Calculated properties

| Crystal | Case | Functional | Remark | Result |
|---|---|---|---|---|
| a Si dangling bond (backed by two O and one Si) near the interface of SiO2 on Si(110) | 1.4 Å into the amorphous SiO2 from interface 1, total charge 0, reaction: Si-H → H in one of that atom's back bonds | DFT-HSE06 | one path at one site in one model; the bonds that change differ from those named; a lower spin state wasn't relaxed; this method missed its lab check | forward barrier height 2.75 eV; barrier height for the reverse reaction 0.97 eV |
| a regular C-C bond near the interface of SiO2 on the polar faces of 4H-SiC (model 4) | 1.1 Å into the 4H-SiC from interface 1, the Si face, (0001), of 4H-SiC against SiO2, total charge 0, reaction: C-C + H2 → C-H + H-C | HISS | one path at one site in one model; not checked against measurements | forward barrier height 3.53 eV; barrier height for the reverse reaction 4.03 eV; energy difference between final and initial states, E_f − Ei -0.50 eV |